Crystal & Space group & Case & Method & Remark & Seebeck coefficient at 900 K and a carrier concentration of 1e+18 cm⁻³ [μV/K] & Seebeck coefficient at 900 K and a carrier concentration of 1e+19 cm⁻³ [μV/K] & Seebeck coefficient at 900 K and a carrier concentration of 1e+20 cm⁻³ [μV/K] & Seebeck coefficient at 900 K and a carrier concentration of 1e+21 cm⁻³ [μV/K] \\
\hline
SrHfO3 & P4/mbm, tetragonal & electron carriers & r2SCAN + spin-orbit coupling & - & -620 & -423 & -238 & -95 \\
Sc2Te3 & P2_1/m, monoclinic & electron carriers & r2SCAN + spin-orbit coupling & The undoped crystal's own electrons and holes change the coefficient by 10 μV/K or more up to 10¹⁸ per cm³ at 300 K, up to 10¹⁹ at 600 K and up to 10²⁰ at 900 K, and the second set's often at heavier doping and lower temperature too. Those values, of which some even have their sign reversed, hang on the gap, and on giving electrons and holes the same relaxation time. r2SCAN usually makes a gap too narrow. HSE06 gives these bands a gap of 0.56 eV & 45 & 10 & -213 & -134 \\